| compound | space group | case | theory | remark | highest stable charge [e] | lowest stable charge [e] |
|---|---|---|---|---|---|---|
| InAl₃As₄ (indium aluminum arsenide) | P4̄3m | copper dopant on an indium site (CuIn), an ordered alloy | DD-RSH-CAM | this method missed its lab check | 0.00 | -2 |
| GaAl₃P₄ (gallium aluminum phosphide) | P4̄3m | vanadium dopant on an aluminum site, an ordered alloy | DD-RSH-CAM | this method missed its lab check | 0.00 | -1 |